Simulation summary

| Compound | Symmetry | Theory | Average volume per atom [Å^3/atom] |
|---|---|---|---|
| In4Ba9 | I4/m, No. 87 | r2SCAN | 45.9 |
| Hf2BiAgO6 | R3, No. 146 | r2SCAN | 13.5 |
| GaIrCe | P-62m, No. 189 | r2SCAN | 19.5 |
| SnCo2Li | Fm-3m, No. 225 | r2SCAN | 12.7 |